Calculated properties

B3LYP-D4/C-PCM with 12 explicit outer waters gives aqueous [Sn(CH2N5)(OH)(H2O)2] (seesaw, singlet, ligand bound by 1 ring N; ligand, in any protonation state: 5-aminotetrazolate) an average Sn–N bond distance to the ligand ring of 2.305 angstrom, an average Sn–O(hydroxide) bond length of 2.111 angstrom, a mean Sn–O(aqua) distance of 2.529 angstrom, a no. of H-bonds donated to outer H₂O of 5 and a number of H-bonds accepted by the solute from the outer waters of 4.